Computed values

Task: estimate the DFT (LDA) result for neutral antisite Ni on the Pu sublattice in Pu2Ni2In in P4/mbm (30-atom cell) (remark: not the ground state).
Answer: electronic density of states near the Fermi level (within about 0.4 eV) 2.628 states/eV per atom, spin polarization near E_F 75.64 %, total spin moment per cell 55.71 μB and largest atomic spin magnetic moment 4.564 μB

Q: What does r2SCAN+SOC give for BaRuRhP2 in I-4m2?
A: The electronic density of states near the Fermi level (within about 0.4 eV) is 0.361 states/eV per atom.

Q: What does DFT-r2SCAN give for Mg3Pd12Al in P4/mmm?
A: The electronic density of states near the Fermi level (within about 0.4 eV) is 0.788 states/eV per atom.

Q: What does r2SCAN+SOC give for W substituting for Sc (site 2 of 3) in Sc3Se2 in Pnma (1 in 24)?
A: The electronic density of states near the Fermi level (within about 0.4 eV) is 0.571 states/eV per atom.